Calculated properties

Compound	Space group	System	Method	Ionization potential [eV]	expt.
rutile SnO2	P42/mnm	(001) surface, 6.4 Å film	GGA-PBEsol	6.94	SnO2 (P42/mnm): ionisation energy 8.6 eV